DFT results

180° domain wall on the (10-10) plane in wurtzite CuI, zigzag IDB* between domains of opposite polarity
functional: r2SCAN
remark: not checked against measurements; the functionals may have ended in unlike forms of the wall
wall energy: 15.6 mJ/m²

(010)-oriented 180° domain boundary in polar orthorhombic ZrO2, space group Pca2_1, Pbca-type wall configuration (polar layers in register, tetragonal pattern reversed) at a biaxial strain of +2% across the polar axis
functional: LDA on r2SCAN+rVV10 geometries
remark: not checked against measurements
wall energy: 4.1 mJ/m²

(010)-oriented 180° domain boundary in polar orthorhombic Hf0.857La0.071Ta0.071O2, space group Pca2_1, tetragonal component switched, polar layers matched across the boundary, locally orthorhombic Pbca, one sample of random alloy disorder on 168 sites
functional: HSE06 on r2SCAN+rVV10 geometries
remark: not checked against measurements
wall energy: -32 mJ/m²